First-principles data

compound  method  transition-state Si–Cl bond length for the bond being broken [Å]  rigid-slab imaginary frequency at the first-order saddle point, given as a positive number [1/cm]  net atomic Bader charges summed over the adsorbate in the transition state [e]  ΔZPE‡ (forward) [eV]
chlorine transfer from adsorbed SiClOCH(CH<sub>2</sub>N(CH<sub>3</sub>)<sub>2</sub>)(CH<sub>3</sub>) to the Si-terminated (111) face of NiSi<sub>2</sub> (forming SiOCH(CH<sub>2</sub>N(CH<sub>3</sub>)<sub>2</sub>)(CH<sub>3</sub>)* + Cl*)  rev-vdW-DF2  2.43  95  -0.35  -0.01